Ti3SbH in Pm-3m, no spin by r2SCAN -> ΔHf -0.5 eV/atom
FeCaF5 in P2_1/c by r²SCAN+U -> ΔHf -3.3 eV/atom
ZnMn8Zr3 in P3m1 by r2SCAN -> ΔHf -0.1 eV/atom
Pd4La3 in R-3 by PBEsol -> ΔHf -0.8 eV/atom
Ba8PtO2 in C2/m by r2SCAN -> ΔHf -1.1 eV/atom
Sn(SeO3)2 (tin(IV) selenite) in Pa-3, no spin by r2SCAN -> ΔHf -1.1 eV/atom
In2AgSc in P4/mmm by PBEsol -> ΔHf -0.4 eV/atom
YMoN3 in C2/c by r2SCAN -> ΔHf -1.1 eV/atom